Simulation summary

At the r2SCAN level, a neutral O vacancy in Y5Nb2O12 (space group P-1) shows a total magnetic moment difference (cell with one vacancy minus perfect cell) of 0.00 Bohr magnetons.

According to r2SCAN, the neutral tungsten vacancy (V_W) in cubic HfW2O8 has a total magnetic moment difference (cell with one vacancy minus perfect cell) of 0.00 Bohr magnetons.

At the r2SCAN level, a neutral S vacancy in AgHg2AlS4 (space group I-42m) shows a total magnetic moment difference (cell with one vacancy minus perfect cell) of 0.00 Bohr magnetons.

At the r2SCAN+rVV10 level, the neutral gallium vacancy (V_Ga) in chalcopyrite AgGaSe2 (space group I-42d, #122) shows a total magnetic moment difference (cell with one vacancy minus perfect cell) of 0.00 Bohr magnetons.

According to HSE06, a neutral O vacancy in Ca4Nb2O9 (space group P21/c) has a total magnetic moment difference (cell with one vacancy minus perfect cell) of 0.00 Bohr magnetons.

At the r2SCAN+U level, a neutral V vacancy in MgVO3 (space group Cmcm) shows a total magnetic moment difference (cell with one vacancy minus perfect cell) of 1 Bohr magnetons.

At the r2SCAN level, the neutral oxygen vacancy (V_O) in Ba3Hf2O7 (space group I4/mmm, #139) shows a total magnetic moment difference (cell with one vacancy minus perfect cell) of 0.00 Bohr magnetons.

According to r2SCAN+rVV10, the neutral indium vacancy (V_In) in Pr2InTe (space group Cmcm, #63) (remark: 4f moments left out) has a total magnetic moment difference (cell with one vacancy minus perfect cell) of 0.00 Bohr magnetons.

According to r2SCAN, the neutral nitrogen vacancy (V_N) in NaY2NS2 (space group P-3m1, #164) has a total magnetic moment difference (cell with one vacancy minus perfect cell) of 0.00 Bohr magnetons.

At the r2SCAN+rVV10 level, the neutral selenium vacancy (V_Se) in HgIn4As4Se (space group R3m, #160) shows a total magnetic moment difference (cell with one vacancy minus perfect cell) of 0.00 Bohr magnetons.

At the r2SCAN+rVV10 level, the neutral silver vacancy (V_Ag) in Y2AgSe (space group Cmcm, #63) shows a total magnetic moment difference (cell with one vacancy minus perfect cell) of 0.00 Bohr magnetons.

At the r2SCAN level, the neutral copper vacancy (V_Cu) in Cu2Au5Al (space group Pbam, #55) shows a total magnetic moment difference (cell with one vacancy minus perfect cell) of 0.00 Bohr magnetons.

At the r2SCAN level, a neutral Fe vacancy in Fe2Pd3 (space group Cmcm) shows a total magnetic moment difference (cell with one vacancy minus perfect cell) of -3.28 Bohr magnetons.

At the r2SCANh level, the neutral selenium vacancy (V_Se) in stannite-type CuZn2InSe4 shows a total magnetic moment difference (cell with one vacancy minus perfect cell) of 0.00 Bohr magnetons.

At the r2SCAN level, the neutral oxygen vacancy (V_O) in A-site-ordered perovskite CaCu3Ru4O12 shows a total magnetic moment difference (cell with one vacancy minus perfect cell) of 0.01 Bohr magnetons.

According to r2SCAN, a neutral O vacancy in RbScO2 (space group P63/mmc) has a total magnetic moment difference (cell with one vacancy minus perfect cell) of 0.00 Bohr magnetons.

According to r2SCAN, the neutral titanium vacancy (V_Ti) in PbTi2O6 (space group C2/m, #12) has a total magnetic moment difference (cell with one vacancy minus perfect cell) of 0.00 Bohr magnetons.

At the r2SCAN level, the neutral oxygen vacancy (V_O) in La(HCO2)3 (space group R3m, #160) shows a total magnetic moment difference (cell with one vacancy minus perfect cell) of 0.00 Bohr magnetons.

According to r2SCAN, a neutral O vacancy in Ba4In6O13 (space group Iba2) has a total magnetic moment difference (cell with one vacancy minus perfect cell) of 0.00 Bohr magnetons.

According to r2SCAN, the neutral rhodium vacancy (V_Rh) in TiRh4 (space group I4/m, #87) has a total magnetic moment difference (cell with one vacancy minus perfect cell) of 0.00 Bohr magnetons.

At the r2SCAN level, the neutral indium vacancy (V_In) in L21 DyAg2In (remark: 4f moments left out) shows a total magnetic moment difference (cell with one vacancy minus perfect cell) of 0.00 Bohr magnetons.

At the r2SCAN level, the neutral sulfur vacancy (V_S) in LiMoS2 (space group P-1, #2) shows a total magnetic moment difference (cell with one vacancy minus perfect cell) of 0.00 Bohr magnetons.

At the r2SCAN+rVV10 level, the neutral silver vacancy (V_Ag) in chalcopyrite AgInS2 (space group I-42d, #122) shows a total magnetic moment difference (cell with one vacancy minus perfect cell) of 0.00 Bohr magnetons.

At the r2SCAN level, the neutral rhodium vacancy (V_Rh) in CaRh3Ge2 (space group P6/mmm, #191) shows a total magnetic moment difference (cell with one vacancy minus perfect cell) of 0.00 Bohr magnetons.

At the r2SCAN level, the neutral oxygen vacancy (V_O) in SrCa2O3 (space group P-3m1, #164) shows a total magnetic moment difference (cell with one vacancy minus perfect cell) of 0.00 Bohr magnetons.

At the r2SCAN level, a neutral N vacancy in Nb3N2 (space group C2/m) shows a total magnetic moment difference (cell with one vacancy minus perfect cell) of 0.00 Bohr magnetons.

According to r2SCAN, the neutral oxygen vacancy (V_O) in Ba2PbGeO5 (space group P2_1, #4) has a total magnetic moment difference (cell with one vacancy minus perfect cell) of 0.00 Bohr magnetons.

At the r2SCAN level, the neutral calcium vacancy (V_Ca) in Ca2Al2O5 (space group Ima2, #46) (remark: unsure) shows a total magnetic moment difference (cell with one vacancy minus perfect cell) of 0.00 Bohr magnetons.

At the r2SCAN+U level, the neutral oxygen vacancy (V_O) in Ni5ZrO4(BO3)2 (space group Pnma, #62) shows a total magnetic moment difference (cell with one vacancy minus perfect cell) of 0.00 Bohr magnetons.

At the r2SCAN level, a neutral Ta vacancy in CaTa2O6 (space group Pnma) shows a total magnetic moment difference (cell with one vacancy minus perfect cell) of 1 Bohr magnetons.

According to r2SCAN, the neutral nickel vacancy (V_Ni) in FeCo4Ni7 (space group P4/mmm, #123) has a total magnetic moment difference (cell with one vacancy minus perfect cell) of -0.77 Bohr magnetons.

According to r2SCAN, the neutral oxygen vacancy (V_O) in HfTeO5 (space group C2/c, #15) has a total magnetic moment difference (cell with one vacancy minus perfect cell) of 0.00 Bohr magnetons.